{"formula": "amorphous SiO2 with 4.1 OH per nm²", "case": "reaction O-H* + O-B(OH)2* → (O)2B(OH)* + H2O (condensation; following O-H* + BCl3 → O-BCl2* + HCl and then O-BCl2* + H2O → O-BCl(OH)* + HCl and then O-BCl(OH)* + H2O → O-B(OH)2* + HCl; the grafted B is bonded to one O of the surface), 1.45 nm² cell", "xc": "transition-state theory on ωB97M-V//r2SCAN+rVV10 with a CCSD(T) cluster correction", "remark": "not checked against measurements; one patch of a glass that a learned potential made", "log10 k (k in s⁻¹) at 100 °C": 1.6, "log10 k (k in s⁻¹) at 200 °C": 3.8, "log10 k (k in s⁻¹) at 300 °C": 5.3, "log10 k (k in s⁻¹) at 400 °C": 6.3}